Crystal & Space group & Method & Mean atomic volume [Å^3/atom] \\
\hline
Ir2ScP2 & P-3m1, no. 164 & r2SCAN meta-GGA & 16.0 \\
NaLiAu & Imma & r2SCAN meta-GGA & 19.4 \\
Mo2BaAs2 & R-3, no. 148 & r²SCAN+rVV10 & 26.4 \\
KNaBi2 & P21/c & r²SCAN+rVV10 & 36.0 \\
CsCu3Te2 & P-3m1 & r²SCAN+rVV10 & 33.0 \\
Zr2N2ICl & C2/m, no. 12 & r²SCAN+rVV10 & 19.3 \\
Rb2KSiHS3 & Cm & DFT-LDA & 24.2 \\
Ag2ZnSiS4 & Pc & r2SCAN meta-GGA & 20.8 \\
InHf3C & Pm-3m, no. 221 & DFT (PBEsol) & 17.8 \\
OsV5Li2 & P-4m2, no. 115 & r2SCAN meta-GGA & 13.1 \\
ScLu3S2Cl4 & P3m1, no. 156 & r²SCAN+rVV10 & 21.8 \\
YbHF & P-62m & r2SCAN meta-GGA & 11.6 \\